## Hf4ZrC5 (I4/mmm)
LDA (VWN) results
computed bandgap: 0.00 eV

## AgTiS$_{2}$ (C2/m, No. 12)
PBEsol results
computed bandgap: 0.00 eV

## TaNbW2 (P2/m), -3% uniaxial strain along [100]
SCAN results
average DOS within approximately ±0.2 eV of the Fermi level: 0.626 states/eV per atom

## ordered GaP$_{0.25}$As$_{0.5}$Sb$_{0.25}$ (Cm, No. 8)
PET-OMAD-S (machine-learned potential) results
Debye temperature Θ$_{D}$ from the average sound velocity: 304.7 K